First-principles data

Pd3InSnBi (space group R3) | GGA-PBEsol | ΔH_f: -0.33 eV/atom
Mg3ZnPb2S4Se2 (space group P1) | HSE06 hybrid DFT | calculated band-gap energy: 2.49 eV
Mn2IrRh2PtAl2 (space group P-4m2) | SevenNet-0 (machine-learned potential) | ΔH_f: -0.69 eV/atom
CrTa4ZrB6 (space group P2/m) | r2SCAN meta-GGA | Zr-site bond length averaged over the 6 nearest neighbours: 2.328 angstrom
bromoform (CHBr3) (space group P63), under 8 GPa pressure | PBE0 | calculated band-gap energy: 5.15 eV
SnSi6C3Ge4 (space group Cm) | GGA-PBEsol | a-axis length: 10.95 angstrom | b-axis length: 3.163 angstrom | lattice parameter c: 13.05 angstrom | calculated density: 4.530 g/cm³ | mean NN distance: 2.137 angstrom | β (conventional cell): 95.41 °
PuAl2 (space group Cmmm) | HISS | calculated band-gap energy: 0.00 eV [observed: PuAl2 (MgCu2 type, Fd-3m): band gap 0 eV (metallic, no gap)]
L12 Ni3Sn (space group Pm-3m), +2.4% uniaxial strain along [001] | HSEsol | mean Fermi speed: 3.189 10⁵ m/s
TaWNiAl5 (space group Pmm2) | HSE06 hybrid DFT | Debye temperature derived from elastic moduli: 462.1 K
PbSnS2 (space group Amm2), +1% biaxial strain in the (001) plane | TASK | electron effective mass: 0.24 mₑ
SrCaNi8Sn4 (space group I422), +0.8% equibiaxial strain in (110) | r2SCAN meta-GGA | out-of-plane strain normal to (110): -1.060 %
BiSeBr (space group P3m1) | rev-vdW-DF2 | median optical excitation energy: 3.583 eV
VW3S2Se6 (space group P-6m2) | HSE06+D3(BJ) (remark: doubtful) | calculated band-gap energy: 0.81 eV
IrNi5 (space group P-62m) | WC | DOS within ~0.2 eV of E_F: 1.619 states/eV per atom | spin polarization near E_F: -51.18 % | largest on-site spin moment: 0.718 Bohr magnetons
C14H10N4O4 (space group P-1), -2.4% uniaxial strain along [100] | r2SCAN0 | calculated band-gap energy: 5.15 eV
TaRuAl (space group Amm2) | GGA-PBEsol | ΔH_f: -0.33 eV/atom
Mo2Co5Rh (space group Amm2), (010) in-plane biaxial strain of +3%, no out-of-plane cell relaxation | HSE06 hybrid DFT | calculated band-gap energy: 0.00 eV
NiAg2In3 (space group P3m1) | v2-sregTM | DOS within ~0.2 eV of E_F: 0.399 states/eV per atom
OsHBr2Cl4 (space group C2/m), -1% equibiaxial strain in (100) | DFT-LDA | magnetization M: 0.37 Bohr magnetons per atom
W2VSe4Te2 (space group P3m1), -3% equibiaxial strain in (0001) | rVV10 (remark: doubtful) | strain energy per atom: 20.06 meV atom⁻¹
C12H14N4O2 (space group P21/c), under 3 GPa pressure | HSE06+D3 | electron effective mass: 1.96 mₑ
C6H16ClIN2Zn (space group C2/c) | rVV10 | lowest optical phonon frequency at Γ (imaginary shown as negative): 19.84 cm^-1
Ag3Cu3Pt (space group Cmcm) | GGA-PBEsol | DOS within ~0.4 eV of E_F: 0.297 states/eV per atom
C14H10Br2 (space group P21/c), under 1 GPa pressure | DD-RSH-CAM | calculated smallest direct gap: 6.003 eV
Mn4C2PSe (space group P-6m2) | vdW-DF-cx | magnetization M: 1.03 Bohr magnetons per atom
CoAg3Al3 (space group R3m) | r2SCAN meta-GGA | magnetization M: 0.23 Bohr magnetons per atom
Tl2PbBr4 (space group C2/m), -1.2% strain applied along the [100] axis | HSE06 hybrid DFT | calculated band-gap energy: 2.97 eV
C4H6I2N2Zn (space group Cmcm), under 2 GPa pressure | rVV10 | calculated smallest direct gap: 3.436 eV
B2PAs (space group P3m1), -2.4% biaxial strain in the (0001) plane | GFN1-xTB (tight binding) | strain energy per atom: 20.07 meV atom⁻¹ | mean biaxial stress (tension positive): -11.26 GPa
In4Si3GeO14 (space group R-3m) | GGA-PBEsol | directionally averaged hole effective mass (harmonic mean): 3.048 mₑ | median optical excitation energy: 9.656 eV
CaNi2Ga (space group P63/mmc) | PET-OMat-S (machine-learned potential) | lowest optical phonon frequency at Γ (imaginary shown as negative): 43.09 cm^-1
MoPO4 (space group Cmcm), under 15 GPa pressure | MACE-MPA-0 (machine-learned potential) (remark: not the ground state) | arithmetic mean of the Voigt and Reuss shear moduli: 64.37 GPa | modulus of elasticity (Hill average): 171.8 GPa | Poisson's ratio from the Hill-averaged bulk and shear moduli: 0.335 | polycrystalline longitudinal elastic wave velocity v_l: 7.368 km s⁻¹ | polycrystalline transverse sound velocity: 3.673 km s⁻¹ | Debye temperature derived from elastic moduli: 550.5 K